monoclinic hafnium oxide (space group No. 14), Rh substitutional on Hf, spin magnetic moments of 1 and 0 μB in charge states 0 and -1, respectively by HSE (remark: the host also self-traps holes; from an extrapolated curve; such barriers missed their lab check, and real ones can be far lower) → height of the crossing point above the initial-state minimum in the configuration coordinate diagram, hole capture at q = -1 0.33 eV